Simulation summary

r2SCAN+rVV10 run on bare Ru(0001), reaction Ru(EtCp)2 → C14H17Ru* + H* (by C-H scission; Ru(EtCp)2 = bis(ethylcyclopentadienyl)ruthenium) at a full inhibitor layer of ethanethiol (bound by EtSH → C2H5S* + ½ H2; 6.3 per nm²), less one molecule per cell,, 1.57 nm² cell (remark: an unconfirmed saddle) finished: d(C–H) of the reacting pair at the TS = 1.58 Å, d(H–Ru) of the reacting pair at the TS = 1.71 Å, d(C–Ru) of the reacting pair at the TS = 2.30 Å